Simulation summary

Formula; Symmetry; Method; Remark; Result
Cu3GaSe4; I-42m; DFT-r2SCAN; -; incompressibility 73 GPa
YWN3(22-1) slab; C2/c; DFT-r2SCAN; perhaps lowered by a distortion; specific surface energy 1.3 J/m^2
GdNbO4; C2/c; HSE06, on the structure from r2SCAN, of the electrons alone, at long wavelengths; -; "birefringence 0.103; refractive index (RI) 2.076"
Rb2AgPS4; P-1; DFT-r2SCAN; -; average volume per atom 28 Å³ per atom
olivine-type LiMgAsO4; -; DFT-HSE06; -; formation enthalpy -2.1 eV/atom
Pr2Co2Al; Immm; DFT-PBEsol; -; "calculated density 7.30 g cm⁻³; decomposition energy (negative if stable) 67 meV/atom; N(EF) 0.82 per eV per atom"
YAg7Al5; Imm2; DFT-r2SCAN; -; formation enthalpy -0.2 eV/atom
CaMoO3; Pnma; r2SCAN+U; -; min ω_opt(Γ) 111 cm^-1